At the r2SCAN+rVV10//rev-vdW-DF2 level, the reaction CH2OH* → HCHO* + H* on N/Ti-terminated TiN(100) (remark: not checked against measurements) shows a reaction energy E_rxn, non-interacting separate adsorbates of -0.08 eV.

At the r2SCAN on r2SCAN+rVV10 geometries level, the reaction Si-N + HCl → Si-Cl + H-N of one molecule with one Si-N bond in amorphous phase of Si3N4 (scission of a representative 1.65 Å bond, with 4 N around the attacked silicon and 2 Si subtending 129° at the leaving nitrogen) (remark: the same calculation in r2SCAN+rVV10 missed its lab check on reaction energies; a learned potential made the glass; other bonds change too; the molecule splits at another bond first; the attacked bond doesn't fully break) shows a reaction energy ΔE referenced to the isolated molecule and the bare glass, negative if favorable of 2.00 eV.

According to RPBE//rev-vdW-DF2, the reaction Ru(OH)* → Ru* + OH* on Ru/Si-terminated CsCl-type RuSi(110) (remark: this method puts whole depositions too far uphill) has a reaction energy E_rxn, non-interacting separate adsorbates of 0.37 eV.

According to optB88-vdW//rev-vdW-DF2, the H-transfer step from adsorbed CH3CO to the W(110) surface, CH3CO* → CH2CO* + H* (remark: not checked against measurements) has a reaction energy E_rxn, non-interacting separate adsorbates of -0.19 eV.